{"formula": "Cr2NiB2", "sg": "Immm", "xc": "r2SCAN shifted to the HSE06 gap", "refractive index n_a at 589 nm": 6.18, "refractive index n_b at 589 nm": 7.77, "refractive index n in the crystallographic c direction at λ = 589 nm": 5.57}
{"formula": "Li4Sc3NpSe8", "sg": "R-3m", "xc": "r2SCAN shifted to the HSE06 gap", "ordinary-ray index of refraction at a wavelength of 589 nm": 3.23, "refractive index n in the crystallographic c direction at λ = 589 nm": 2.60}
{"formula": "Rb2PtI2Br4", "sg": "I4/mmm", "xc": "r2SCAN+rVV10 shifted to the HSE06 gap", "ordinary-ray index of refraction at a wavelength of 589 nm": 2.50, "refractive index n in the crystallographic c direction at λ = 589 nm": 3.02}
{"formula": "RbBaMoF6", "sg": "P-31c", "xc": "r2SCAN+U shifted to the HSE06 gap", "ordinary-ray index of refraction at a wavelength of 589 nm": 1.54, "refractive index n in the crystallographic c direction at λ = 589 nm": 1.51}
{"formula": "Tl3SmY2Se6", "sg": "C2/m", "xc": "r2SCAN+rVV10 shifted to the HSE06 gap", "refractive index n_a at 589 nm": 2.94, "refractive index n_b at 589 nm": 2.94, "refractive index n for 589 nm light polarised normal to (001)": 3.06}
{"formula": "Ba3InCl3F6", "sg": "P63/m", "xc": "r2SCAN shifted to the HSE06 gap", "ordinary-ray index of refraction at a wavelength of 589 nm": 1.66, "refractive index n in the crystallographic c direction at λ = 589 nm": 1.69}
{"formula": "TaVSe3", "sg": "C2/m", "xc": "r2SCAN+rVV10 shifted to the HSE06 gap", "refractive index at 589 nm in a direction 39° from the b axis": 3.31, "refractive index at 589 nm in a direction 52° from the b axis": 3.41, "principal refractive index at 589 nm (axis inclined 25° to c)": 3.47}
{"formula": "ScGa2AlO6", "sg": "C2/c", "xc": "r2SCAN shifted to the HSE06 gap", "refractive index n for 589 nm light polarised nearly normal to the b–c plane": 1.84, "refractive index n_b at 589 nm": 1.89, "principal refractive index at 589 nm (axis inclined 4° to c)": 1.89}
{"formula": "MnSbO4", "sg": "Cmmm", "xc": "r2SCAN+U shifted to the HSE06 gap", "refractive index n_a at 589 nm": 2.09, "refractive index n_b at 589 nm": 1.95, "refractive index n in the crystallographic c direction at λ = 589 nm": 2.24}
{"formula": "BiTiNbO6", "sg": "P1", "xc": "r2SCAN shifted to the HSE06 gap", "refractive index at 589 nm in a direction 48° from the b axis": 2.32, "principal refractive index at 589 nm (axis inclined 39° to c)": 2.34, "real part of the refractive index at 589 nm with the electric field 36° off the a axis": 2.42}
{"formula": "C10H13NO4", "sg": "P-1", "xc": "r2SCAN+rVV10 shifted to the HSE06 gap", "real part of the refractive index at 589 nm with the electric field 45° off the a axis": 1.53, "index of refraction at 589 nm along another principal axis inclined at 45° to a": 1.76, "principal refractive index at 589 nm (axis inclined 32° to c)": 1.83}
{"formula": "Li5SbS", "sg": "P4/mmm", "xc": "r2SCAN shifted to the HSE06 gap", "ordinary-ray index of refraction at a wavelength of 589 nm": 2.73, "refractive index n in the crystallographic c direction at λ = 589 nm": 2.67}
{"formula": "K2ZnCr4O14·2H2O", "sg": "P-1", "xc": "r2SCAN shifted to the HSE06 gap", "real part of the refractive index at 589 nm with the electric field 38° off the a axis": 1.94, "refractive index at 589 nm in a direction 7° from the b axis": 2.00, "principal refractive index at 589 nm (axis inclined 25° to c)": 2.05}
{"formula": "Ra2TeSe2", "sg": "I4/mmm", "xc": "r2SCAN+rVV10 shifted to the HSE06 gap", "ordinary-ray index of refraction at a wavelength of 589 nm": 2.41, "refractive index n in the crystallographic c direction at λ = 589 nm": 3.72}
{"formula": "CsCeSiSe4", "sg": "P212121", "xc": "r2SCAN+rVV10 shifted to the HSE06 gap", "refractive index n_a at 589 nm": 2.22, "refractive index n_b at 589 nm": 2.19, "refractive index n in the crystallographic c direction at λ = 589 nm": 2.13}
{"formula": "Y3Ga5ZrO14", "sg": "P321", "xc": "r2SCAN shifted to the HSE06 gap", "ordinary-ray index of refraction at a wavelength of 589 nm": 1.90, "refractive index n in the crystallographic c direction at λ = 589 nm": 1.95}